Calculated properties

3C-silicon carbide (F-43m), Te replacing C, defect charge +2, carrier-phonon scattering not included by r2SCAN + T-matrix and Boltzmann transport (remark: this method missed its lab check on dopants that give free carriers; the defect's scattering is probably a little low; may not be converged in the phonon mesh; rough, as it's largely extrapolated to long waves) → phonon thermal conductivity at 300 K and a defect density of 1 × 10²¹ cm⁻³ 55.7 W/m·K